Simulation summary

compound  symmetry  functional  remark  result
AlIn2LaZn  I-4m2, no. 119  PET-MAD-S 1.6 (machine-learned potential)  -  stiffness matrix element C11 111.5 GPa; stiffness matrix element C12 39.04 GPa; stiffness matrix element C13 57.91 GPa; stiffness matrix element C33 112.1 GPa; stiffness matrix element C44 -596.2 GPa
Ge2TaW2Zr  P4mm, no. 99  PET-OMat-S (machine-learned potential)  doubtful: the cell is unstable against strain in DFT  stiffness matrix element C11 213.4 GPa; stiffness matrix element C12 238.2 GPa; stiffness matrix element C13 112.3 GPa; stiffness matrix element C33 348.3 GPa; stiffness matrix element C44 62.97 GPa
Al2MoNb  P4/mmm, no. 123  DFT-PBEsol  doubtful: the cell is unstable against strain in DFT  stiffness matrix element C11 173.5 GPa; stiffness matrix element C12 236.0 GPa; stiffness matrix element C13 113.8 GPa; stiffness matrix element C33 260.1 GPa; stiffness matrix element C44 105.0 GPa
GeKO3  P4mm, no. 99  DFT-PBEsol  doubtful: the cell is unstable against strain in DFT  stiffness matrix element C11 153.2 GPa; stiffness matrix element C12 95.22 GPa; stiffness matrix element C13 38.42 GPa; stiffness matrix element C33 80.81 GPa; stiffness matrix element C44 28.30 GPa
AlMnNiPt  F-43m, no. 216  DFT-PBEsol  doubtful: the cell is unstable against strain in DFT  stiffness matrix element C11 171.3 GPa; stiffness matrix element C12 195.8 GPa; stiffness matrix element C44 105.5 GPa
scheelite LuNbO4  I41/a  MACE-MPA-0+D3(BJ) (machine-learned potential)  doubtful: the cell is unstable against strain in DFT  stiffness matrix element C11 280.3 GPa; stiffness matrix element C12 124.6 GPa; stiffness matrix element C13 67.13 GPa; stiffness matrix element C33 215.6 GPa; stiffness matrix element C44 34.56 GPa
AuNbRh  I4mm, no. 107  DFT-PBEsol  doubtful: the cell is unstable against strain in DFT  stiffness matrix element C11 246.6 GPa; stiffness matrix element C12 262.7 GPa; stiffness matrix element C13 155.4 GPa; stiffness matrix element C33 334.1 GPa; stiffness matrix element C44 77.77 GPa
Ga3Ge  Fm-3m  PET-OMat-S (machine-learned potential)  -  stiffness matrix element C11 50.84 GPa; stiffness matrix element C12 51.26 GPa; stiffness matrix element C44 4.27 GPa
BaIr2Sn2  I4/mmm, no. 139  SevenNet-l3i5 (machine-learned potential)  -  stiffness matrix element C11 99.35 GPa; stiffness matrix element C12 30.68 GPa; stiffness matrix element C13 57.06 GPa; stiffness matrix element C33 72.88 GPa; stiffness matrix element C44 -63.42 GPa
GePb3C3Sn  R3m  PET-OMAD-S (machine-learned potential)  -  stiffness matrix element C11 121.3 GPa; stiffness matrix element C12 47.70 GPa; stiffness matrix element C13 59.56 GPa; stiffness matrix element C33 90.96 GPa; stiffness matrix element C44 -11.02 GPa
Zr3AuGa5  P-62m  PET-OMat-S (machine-learned potential)  -  stiffness matrix element C11 99.52 GPa; stiffness matrix element C12 108.5 GPa; stiffness matrix element C13 92.60 GPa; stiffness matrix element C33 147.5 GPa; stiffness matrix element C44 49.02 GPa
Cs2SrSe2O8  R-3m  MACE-MPA-0 (machine-learned potential)  -  stiffness matrix element C11 25.37 GPa; stiffness matrix element C12 42.42 GPa; stiffness matrix element C13 12.55 GPa; stiffness matrix element C33 27.34 GPa; stiffness matrix element C44 8.13 GPa; highest Γ-point phonon frequency of the simulation cell 839.0 cm-1